amorphous oxide of Ga and Zn in the atomic ratio 1:1, Ga atom (bonded to 4 O; 4.00 Å from the defect) at an O vacancy with one H 3.9 Å away (charge -1; as H on metal; the missing O was bonded to 3 Ga; the metals nearest to the vacant site are Ga at 1.3 Å, Ga at 1.5 Å, Zn at 1.8 Å, Zn at 3.2 Å and Zn at 3.3 Å) | r2SCAN (remark: not checked against measurements; a learned potential made the glass; metals trap two of the electrons; without the cell's charged background, about 0.2 eV higher per unit of positive charge; with the core hole its sign may differ) | ΔEB(Ga 1s, initial state) with respect to the pristine-film Ga average: -0.17 eV | initial-state ΔBE(Ga 1s) vs. the same atom without the defect: 0.04 eV
amorphous oxide of In and Ga in the atomic ratio 1:5, Ga atom (bonded to 5 O; to 4 O without the defect; 3.16 Å from the defect) at interstitial H (charge -1; as a hydroxyl; nearest metals Ga at 2.2 Å, Ga at 2.4 Å, In at 2.7 Å, In at 3.0 Å and Ga at 3.2 Å) | r2SCAN (remark: not checked against measurements; a learned potential made the glass; metals trap two of the electrons, and in HSE06 such forms are almost never as stable as charge +1; includes a lasting rearrangement of the glass; without the cell's charged background, about 0.2 eV higher per unit of positive charge; with the core hole its sign may differ) | ΔEB(Ga 1s, initial state) with respect to the pristine-film Ga average: 0.23 eV | initial-state ΔBE(Ga 1s) vs. the same atom without the defect: -0.48 eV